C2A (space group Ima2, No. 46); DFT-r2SCAN; formation energy: -3.32 eV/atom; vs experiment: Ca2Al2O5 (amorphous): formation enthalpy -695 kcal/mol (298 K, glass)